First-principles data

KMnFeO4 in P21/m was studied in r2SCAN+U, where its mass per unit volume equals 3.77 g/cm³ and its energy above the lowest-energy combination of other phases equals 8 meV per atom.
Cs₆PdGe₂S₈ in P1̄, triclinic was studied in rev-vdW-DF2, where its mass per unit volume equals 3.90 g/cm³ and its energy above the lowest-energy combination of other phases equals 5 meV per atom.
Within DFT-r2SCAN, calcite-type GaBO3 in R-3c is found to have a mass per unit volume of 4.98 g/cm³, an energy above the lowest-energy combination of other phases of -28 meV per atom and a cohesive energy of the solid of 5.85 eV/atom.
Within DFT-r2SCAN, HoTm in P-6m2 is found to have a mass per unit volume of 8.88 g/cm³ and a DOS at the Fermi level of 0.84 per eV per atom.
BFO in Pna2₁, orthorhombic was studied in r2SCAN+U, where its mass per unit volume equals 7.66 g/cm³. When BiFeO3 (R3c) is measured, the density is 8.37 g/cm³.
intermetallic YPd₂Ga₃ in P6/mmm, hexagonal was studied in DFT-r2SCAN, where its mass per unit volume equals 8.19 g/cm³, its energy above the lowest-energy combination of other phases equals 7 meV per atom, its cohesive energy of the solid equals 4.26 eV/atom and its DOS at the Fermi level equals 0.32 per eV per atom.
Within r2SCAN+rVV10, In₂AsP in P2/m, monoclinic is found to have a mass per unit volume of 5.13 g/cm³ and a cohesive energy of the solid of 3.25 eV/atom.
CsDySb₂Se₅ in Pnma, orthorhombic was studied in r2SCAN+rVV10, where its mass per unit volume equals 5.66 g/cm³ and its energy above the lowest-energy combination of other phases equals 5 meV per atom.